First-principles data

Task: estimate the r²SCAN+U result for rhombohedral K3Na3PuI8 [R-3m].
Answer: mean Bader charge on potassium atoms 0.83 e, mean Bader charge on sodium atoms 0.88 e, mean Bader charge on plutonium atoms 1.42 e and mean Bader charge on iodine atoms -0.82 e

Q: What does r²SCAN give for tetragonal TaPd6Ag [P4/mmm]?
A: The mean Bader charge on tantalum atoms is 1.68 e, the mean Bader charge on palladium atoms is -0.30 e and the mean Bader charge on silver atoms is 0.09 e.

Task: estimate the r²SCAN+U result for tetragonal TmCrO4 [I4_122].
Answer: mean Bader charge on thulium atoms 2.28 e, mean Bader charge on chromium atoms 2.11 e and mean Bader charge on oxygen atoms -1.10 e

Q: What does r²SCAN give for cubic TaCrMnGa [F-43m]?
A: The mean Bader charge on tantalum atoms is 0.45 e, the mean Bader charge on chromium atoms is 0.20 e, the mean Bader charge on manganese atoms is -0.32 e and the mean Bader charge on gallium atoms is -0.33 e.